## monoclinic hafnium dioxide, Ca(Hf)–Ti(Hf) pair, most favourable atomic arrangement for each defect charge
DD-r²SCAN results
remark: the pair may not be bound; the supercell may bias an open shell's anisotropy; not checked against measurements
change in formation energy per unit tensile biaxial strain in the (001) plane for charge state -3 with the Fermi level at the valence band maximum: -216 meV/%
strain coefficient of the formation energy for uniaxial stress along [100], tension positive, charge state q = -3, EF = VBM: -179 meV/%

## monoclinic zirconium oxide (#14), Ca(Zr)–N(O) pair, most favourable atomic arrangement for each defect charge
DD-r²SCAN results
remark: the supercell may bias an open shell's anisotropy; not checked against measurements
change in formation energy per unit tensile biaxial strain in the (001) plane for charge state +2 with the Fermi level at the valence band maximum: -99 meV/%
strain coefficient of the formation energy for uniaxial stress along [100], tension positive, charge state q = +2, EF = VBM: -124 meV/%

## low quartz (silicon dioxide), Hf(Si)–Oᵢ pair, most favourable atomic arrangement for each defect charge
r2SCAN results
remark: the supercell may bias an open shell's anisotropy; not checked against measurements
change in formation energy per unit tensile biaxial strain in the (001) plane for charge state -1 with the Fermi level at the valence band maximum: -130 meV/%
strain derivative of the defect formation energy for uniaxial stress along [100] (tensile strain positive), charge state -1, EF at the VBM, minimum over defect orientations: -97 meV/%
maximum strain derivative of the defect formation energy over orientations, uniaxial tension along [100], charge state -1, Fermi level at the VBM: -4 meV/%